ordered CrCl1.5Br1.5, ultrathin sheet / RPBE+U / net magnetic moment μ: 0.75 μ_B/atom